Simulation summary

Q: What does DFT-PBEsol give for IrRhCdPb in No. 216?
A: The formation energy from the elements is 0.16 eV atom⁻¹.

Q: What does DFT (r2SCAN) give for MnP-type palladium monosilicide (-3.6% uniaxial strain along [001])?
A: The theoretical energy gap is 0.00 eV.
Experimentally, unstrained PdSi (B31, Pnma) has a band gap of 0 eV (a metal, no gap).

Task: estimate the SevenNet-0 (machine-learned potential) result for Nb4ZnSnC2 in No. 187.
Answer: c44 39.68 GPa, Poisson's ratio (Hill) 0.367, polycrystalline longitudinal sound velocity 5.227 km/s, transverse elastic wave velocity in the polycrystal 2.396 km/s and θ_D from elastic constants 322.3 K

Task: estimate the PET-OMAD-S (machine-learned potential) result for magnesium boronitride (Mg3BN3) in No. 123 (at 15 GPa) (remark: without LO-TO splitting).
Answer: ω_max(Γ) 1817 cm^-1

Q: What does DFT-PBEsol give for In4GaAlP2As4 in No. 1?
A: The empirically predicted hardness H_V is 4.826 GPa, the polycrystalline longitudinal sound velocity is 4.590 km/s, the transverse elastic wave velocity in the polycrystal is 2.520 km/s and the θ_D from elastic constants is 285.2 K.

Task: estimate the DFT-PBEsol result for Zr3C2N in P-3m1.
Answer: c33 469.5 GPa, c44 192.4 GPa, unscreened plasma energy averaged over polarisation directions 5.166 eV, bare in-plane plasma frequency ω_p,ab 5.562 eV, free-carrier plasma energy in the c direction 4.265 eV and product of resistivity and electron mean free path, averaged over directions 15.50 10⁻¹⁶ Ω m²

Task: estimate the mBEEF result for Cd2BeZnS3Se in No. 6.
Answer: theoretical energy gap 2.03 eV

Task: estimate the r2SCAN+D3(BJ) result for tetraarsenic triselenide (As4Se3) in No. 166 (at 4.5 GPa) (remark: without LO-TO splitting).
Answer: ω_max(Γ) 279 cm^-1

Task: estimate the PET-MAD-S 1.6+D3(BJ) (machine-learned potential) result for rubidium hexafluorotantalate(V) (RbTaF6) in No. 225 (+3% uniaxial strain along [111]).
Answer: elastic strain energy 0.829 meV per atom and uniaxial stress (+ tensile, − compressive) 0.280 GPa

Task: estimate the DFT (LDA) result for Ag2YInI6 in No. 146.
Answer: directionally averaged hole effective mass (harmonic mean) 1.027 m0

Task: estimate the HISS+SOC result for CaPtCu4 in No. 187.
Answer: density of states within about 0.2 eV of the Fermi energy 0.258 states/eV per atom

Q: What does PET-OMat-S (machine-learned potential) give for RuCo2NiSi8 in No. 123?
A: The mean atomic volume is 13.6 Å³ per atom.

Q: What does hybrid DFT (HSE06) give for barium fluorogermanate (BaGeF6) in No. 166?
A: The density is 4.780 g cm⁻³, the average distance from each atom to its closest neighbor is 1.930 Å, the lattice constant a is 7.379 Å, the lattice parameter c is 7.160 Å and the average of the 6 shortest interatomic distances from the Ge site is 1.803 Å.
As measured, it has a density of 4.56 g/cm³ and a = 7.3, c = 7.11 Å (BaSiF6 type).

Task: estimate the DFT-PBEsol result for LiCa2NSe in P4/mmm.
Answer: θ_D from elastic constants 485.7 K

Task: estimate the DFT-PBEsol result for TlPSSe2 in No. 71.
Answer: lowest optical phonon frequency at Γ (imaginary shown as negative) 10.23 cm^-1

Task: estimate the DFT (r2SCAN) result for Zr2AuB2 in Cmmm.
Answer: density 9.327 g cm⁻³, average distance from each atom to its closest neighbor 2.269 Å, lattice constant a 3.144 Å, b 13.34 Å, lattice parameter c 3.404 Å and average of the 6 shortest interatomic distances from the Zr site 2.518 Å

Q: What does r2SCAN+SOC give for Pb4S2SeTe in No. 99 (+4.5% uniaxial strain along [100], other dimensions held)?
A: The elastic strain energy is 13.41 meV per atom and the uniaxial stress (+ tensile, − compressive) is 3.045 GPa.

Q: What does hybrid DFT (HSE06) give for CaHg in No. 63 (on the lattice of CaZn)?
A: The theoretical energy gap is 0.00 eV.
Measurements on unstrained CaHg (B2 (CsCl type), Pm-3m) find a band gap of 0 eV (a metal, no gap).

Task: estimate the DFT-PBEsol result for ZrPtGe in No. 186.
Answer: polycrystalline longitudinal sound velocity 4.676 km/s, transverse elastic wave velocity in the polycrystal 2.449 km/s and θ_D from elastic constants 314.0 K

Task: estimate the DFT-PBEsol result for TaV2W2Mo in No. 38 (remark: without LO-TO splitting).
Answer: ω_max(Γ) 304 cm^-1

Task: estimate the hybrid DFT (HSE06) result for Fe2PdAl3 in No. 164 (remark: doubtful: a missing or small moment may come from starting with too little spin, or none).
Answer: largest normal-mode wavenumber at the simulation cell's Brillouin-zone center 375.1 cm^-1

Q: What does HSE06+D3(BJ) give for CuAgTe4O10 in No. 2?
A: The net spin moment is 0.00 μ_B/atom.

Q: What does vdW-DF-cx give for AlSiCN in No. 156 (+1.2% biaxial strain in the (0001) plane)?
A: The mean atomic volume is 10.8 Å³ per atom.

Q: What does hybrid DFT (HSE06) give for LaInSi2 in No. 164 (-4.5% biaxial strain in the (11-20) plane)?
A: The density of states within about 0.2 eV of the Fermi energy is 0.277 states/eV per atom, the elastic strain energy is 37.87 meV per atom and the half-trace of the in-plane stress tensor (compression negative) is -6.176 GPa.